Simulation summary

Crystal  Space group  Method  Result
cubic indium germanate (In2Ge2O7)  Fd-3m  r2SCAN meta-GGA  ratio of bulk to shear moduli (K/G) 2.34; longitudinal wave velocity 7.16 km s⁻¹; transverse sound velocity 3.74 km s⁻¹; average sound speed v_avg 4.18 km s⁻¹; Debye characteristic temperature 568 K; minimum phonon thermal conductivity 1.7 W m⁻¹ K⁻¹
ScMgSn2  P4/mmm  r2SCAN meta-GGA  tin electric field gradient (EFG) asymmetry parameter 0.78
monoclinic SrPbBr4  C2/m  r2SCAN+rVV10 shifted to the HSE06 gap  RI (long-wavelength limit) 1.96; ε_∞ 3.86; real part of the complex refractive index at 589 nm 2.03; double refraction at long wavelengths 0.079; birefringence at 589 nm 0.090; Abbe no. 20
tetragonal V5Mo4Mn  P4/mmm  r2SCAN meta-GGA  V 3d electron count per atom (filled states) 3.9; centroid of the occupied V 3d PDOS (E_F = 0) -1.67 eV; Mo 4d electron count per atom (filled states) 5.4; centroid of the occupied Mo 4d PDOS (E_F = 0) -2.19 eV; Mn 3d electron count per atom (filled states) 5.7; centroid of the occupied Mn 3d PDOS (E_F = 0) -2.36 eV